Computed values

[r2SCAN+rVV10] C9H8N4O2S (space group P-1): H–N nearest-neighbor distance = 1.01 Å, C–H nearest-neighbor distance = 1.08 Å, O–N nearest-neighbor distance = 1.23 Å, C–N nearest-neighbor distance = 1.30 Å, shortest C–C bond length = 1.39 Å, C–S nearest-neighbor distance = 1.74 Å
[r2SCAN] Fe6Ge2C (space group P4/mmm): Fe–C nearest-neighbor distance = 1.93 Å, shortest Fe–Fe bond length = 2.50 Å, Fe–Ge nearest-neighbor distance = 2.57 Å
[r2SCAN+rVV10] Y4SnBiN (space group Cmcm): Y–N nearest-neighbor distance = 2.33 Å, Y–Sn nearest-neighbor distance = 3.13 Å, Y–Bi nearest-neighbor distance = 3.16 Å
[r2SCAN] Y247 (Ba4Y2Cu7O15): Cu–O nearest-neighbor distance = 1.82 Å, Y–O nearest-neighbor distance = 2.37 Å, Ba–O nearest-neighbor distance = 2.74 Å
[r2SCAN+rVV10] Rb3AcU2Se6 (space group C2/m): U–Se nearest-neighbor distance = 2.99 Å, Ac–Se nearest-neighbor distance = 3.11 Å, Rb–Se nearest-neighbor distance = 3.40 Å
[r2SCAN] Ni5IrZn6 (space group Cmmm): Ni–Zn nearest-neighbor distance = 2.43 Å, Ir–Zn nearest-neighbor distance = 2.54 Å
[r2SCAN] LaNiSn (space group Pnma): Ni–Sn nearest-neighbor distance = 2.61 Å, La–Ni nearest-neighbor distance = 2.97 Å
[r2SCAN+U] ZnFeF5 (space group P-1): Fe–F nearest-neighbor distance = 1.91 Å, Zn–F nearest-neighbor distance = 1.91 Å
[r2SCAN] NbPd3Zn2 (space group P4/mmm): Pd–Zn nearest-neighbor distance = 2.63 Å, Nb–Pd nearest-neighbor distance = 2.84 Å
[r2SCAN] Ba2InGaO5 (space group Cmc21): Ga–O nearest-neighbor distance = 1.81 Å, In–O nearest-neighbor distance = 2.10 Å, Ba–O nearest-neighbor distance = 2.65 Å
[r2SCAN+rVV10] C10H13AgO2S2 (space group P-1): H–C nearest-neighbor distance = 1.08 Å, C–O nearest-neighbor distance = 1.26 Å, shortest C–C bond length = 1.39 Å, C–S nearest-neighbor distance = 1.80 Å, Ag–O nearest-neighbor distance = 2.27 Å
[r2SCAN+rVV10] LiCl5 (space group Cm): shortest Cl–Cl bond length = 2.01 Å, Li–Cl nearest-neighbor distance = 2.30 Å
[r2SCAN+U] Na2TlCeBr6 (space group R3): Na–Br nearest-neighbor distance = 2.92 Å, Ce–Br nearest-neighbor distance = 2.93 Å, Tl–Br nearest-neighbor distance = 3.24 Å
[r2SCAN] LaZrTaN3 (space group P21/m): Ta–N nearest-neighbor distance = 2.15 Å, Zr–N nearest-neighbor distance = 2.29 Å, La–N nearest-neighbor distance = 2.51 Å
[r2SCAN+rVV10] Ag2Te (space group P4212): Ag–Te nearest-neighbor distance = 2.72 Å
[r2SCAN+U] Na3Ag3CuF8 (space group C2/m): Cu–F nearest-neighbor distance = 1.94 Å, Na–F nearest-neighbor distance = 2.23 Å, Ag–F nearest-neighbor distance = 2.39 Å
[r2SCAN] ScHfSb (space group I4/mmm): shortest Hf–Hf bond length = 2.94 Å, Sc–Sb nearest-neighbor distance = 2.95 Å
[r2SCAN+rVV10] NaLa2InSe4 (space group P2/m): La–Se nearest-neighbor distance = 3.00 Å, Na–Se nearest-neighbor distance = 3.18 Å, In–Se nearest-neighbor distance = 3.21 Å
[r2SCAN] MnSn2S4 (space group Cmmm): Mn–S nearest-neighbor distance = 2.56 Å, Sn–S nearest-neighbor distance = 2.64 Å
[r2SCAN+U] MgFeAl6Si2O12(BO3)2 (space group Pmc21): B–O nearest-neighbor distance = 1.34 Å, Si–O nearest-neighbor distance = 1.61 Å, Al–O nearest-neighbor distance = 1.80 Å, Mg–O nearest-neighbor distance = 1.94 Å, Fe–O nearest-neighbor distance = 2.01 Å
[r2SCAN+U] Cu2NiMn3(PO4)6 (space group P1): P–O nearest-neighbor distance = 1.48 Å, Mn–O nearest-neighbor distance = 1.82 Å, Ni–O nearest-neighbor distance = 1.96 Å, Cu–O nearest-neighbor distance = 1.98 Å
[r2SCAN] YbCu2Ge2 (space group I4/mmm): Cu–Ge nearest-neighbor distance = 2.42 Å, Yb–Ge nearest-neighbor distance = 3.11 Å
[r2SCAN] Cs3Ag2HgF9 (space group P-3m1): Ag–F nearest-neighbor distance = 2.21 Å, Hg–F nearest-neighbor distance = 2.28 Å, Cs–F nearest-neighbor distance = 3.15 Å
[r2SCAN] ZrTi2Nb2 (space group P2/c): shortest Nb–Nb bond length = 2.64 Å, Ti–Nb nearest-neighbor distance = 2.70 Å, Zr–Ti nearest-neighbor distance = 2.85 Å